First-principles data

Task: estimate the DFT (r2SCAN) result for Fe3CoPdNi [Pm].
Answer: theoretical VBM–CBM gap 0.00 eV

Q: What does DFT-LDA give for KGeNO [Pca21]?
A: The theoretical VBM–CBM gap is 2.85 eV.

Q: What does hybrid DFT (HSE06) give for the (110) facet of Ag2CdGeSe2Te2 [Fmm2, #42] (film 6.1 angstroms in thickness)?
A: The theoretical VBM–CBM gap is 1.70 eV.

Task: estimate the hybrid DFT (HSE06) result for the (100) surface of LaAu2GaSi [P4/nmm] (10.8 Å film).
Answer: theoretical VBM–CBM gap 0.00 eV

Q: What does DFT (r2SCAN) give for the (100) facet of GeSi3TiZr [C2, #5] (film 8.7 angstroms in thickness)?
A: The theoretical VBM–CBM gap is 0.00 eV.

Q: What does DFT (PBEsol) give for AgInY4 [P4/mmm, #123]?
A: The theoretical VBM–CBM gap is 0.00 eV.

Task: estimate the DFT (r2SCAN) result for the (10-10) facet of Ag2CrO2 [P-3m1, #164] (film 5.0 angstroms in thickness).
Answer: theoretical VBM–CBM gap 0.00 eV

Task: estimate the HSE12s result for Al2CuPd6 [Fmmm, #69].
Answer: theoretical VBM–CBM gap 0.00 eV

Q: What does hybrid DFT (HSE06) give for the (100) facet of HfNbSn [I4/mmm, #139] (film 8.0 angstroms in thickness)?
A: The theoretical VBM–CBM gap is 0.00 eV.

Q: What does PBEsol+DMFT give for the (11-20) facet of CN3VW3 [P3m1, #156] (film 4.3 angstroms in thickness)?
A: The theoretical VBM–CBM gap is 0.00 eV.

Task: estimate the vdW-DF-C09 result for AgBaInP2 [C2/m, #12].
Answer: theoretical VBM–CBM gap 0.00 eV

Task: estimate the OFR2 result for Mo4TaTi2W2 [C2/m, #12].
Answer: theoretical VBM–CBM gap 0.00 eV

Task: estimate the PBEsol+DMFT result for Nb4W5 [I4/mmm, #139].
Answer: theoretical VBM–CBM gap 0.00 eV

Q: What does vdW-DF-cx give for ClFeO4W [P4/nmm, #129] (remark: not the ground state)?
A: The theoretical VBM–CBM gap is 0.40 eV.

Task: estimate the DFT (PBEsol) result for Ti6Zn7 [R-3m, #166].
Answer: theoretical VBM–CBM gap 0.00 eV

Task: estimate the hybrid DFT (HSE06) result for the (001) facet of tin dioxide (SnO2) [Pnma, #62] (film 5.6 angstroms in thickness).
Answer: theoretical VBM–CBM gap 2.94 eV
When SnO2 (phase not stated) is measured, the band gap is 3.5 eV (approximate value, undoped n-type).